We ran DFT-r2SCAN on Sb segregated at the Σ7 (21-30)[0001] symmetric tilt grain boundary in hcp Ru (solute swapped for a Ru atom 1.1 Å from the plane of the boundary, one per 0.61 nm² of boundary area) (remark: this method missed its lab check) and found that its segregation energy from a substitutional site in bulk Ru (negative if bound) is -0.99 eV.